Task: estimate the DFT-r2SCAN result for cubic GaWMn2 (Fm-3m, No. 225).
Answer: mean Bader charge (Mn) 0.27 e, mean Bader charge (W) -0.28 e and mean Bader charge (Ga) -0.27 e